r²SCAN shifted to the HSE06 gap run on tetragonal Ca2TeF2 (I4/mmm, no. 139) finished: calculated onset energy in excess of the band gap E_g = 1.09 eV, threshold energy for direct absorption of 10 per micrometer = 3.64 eV, direct absorption coefficient at 589 nm = 0.00 per μm, maximum theoretical PV efficiency for a 0.5-micrometer-thick absorber (direct absorption only) = 1.2 %
r²SCAN shifted to the HSE06 gap run on trigonal BaCu2Se2 (P-3m1, no. 164) finished: calculated onset energy in excess of the band gap E_g = 0.07 eV, threshold energy for direct absorption of 10 per micrometer = 2.52 eV, direct absorption coefficient at 589 nm = 3.8 per μm, maximum theoretical PV efficiency for a 0.5-micrometer-thick absorber (direct absorption only) = 27.3 %
r²SCAN shifted to the HSE06 gap run on Ba3YAl2O8 (P2/c) finished: calculated onset energy in excess of the band gap E_g = 0.16 eV, threshold energy for direct absorption of 10 per micrometer = 2.58 eV, direct absorption coefficient at 589 nm = 0.00 per μm, maximum theoretical PV efficiency for a 0.5-micrometer-thick absorber (direct absorption only) = 12.1 %
r²SCAN shifted to the HSE06 gap run on CuInZrS3 (Cmcm) finished: calculated onset energy in excess of the band gap E_g = 0.19 eV, threshold energy for direct absorption of 10 per micrometer = 2.32 eV, direct absorption coefficient at 589 nm = 6.9 per μm, maximum theoretical PV efficiency for a 0.5-micrometer-thick absorber (direct absorption only) = 28.5 %